We ran r²SCAN on GaSb (gallium antimonide) in F-43m (in tension along [100], other stresses relaxed) and found that its d(Ga–Sb) of the most stretched bond at tensile strain ε = 27.5% is 2.838 Å, its d(Ga–Sb) of the most stretched bond at tensile strain ε = 30% is 2.855 Å and its d(Ga–Sb) of the most stretched bond at tensile strain ε = 32.5% is 2.864 Å.